Simulation summary

Task: estimate the r2SCAN+rVV10 on rescaled r2SCAN geometries result for F trapped at a vacancy of Si in TiSi (Pnma) (F next to 3 Ti) (remark: not checked against measurements).
Answer: ZPE-uncorrected E_bind(F_i–vacancy) with attraction taken as positive 3.61 eV and trapping energy of interstitial fluorine at the vacancy (positive if trapping is favourable, including r2SCAN zero-point energy) 3.63 eV

Task: estimate the r2SCAN+rVV10 result for H2O adsorbate on Si–CH3-functionalized α-cristobalite SiO2(101) (Si–CH3: 4.9 nm⁻²) (molecularly adsorbed at 0.61 per nm²).
Answer: shortest O-H···O hydrogen bond length, from the adsorbate's H to the acceptor 2.15 Å and maximum change in O–H bond length upon adsorption 0.006 Å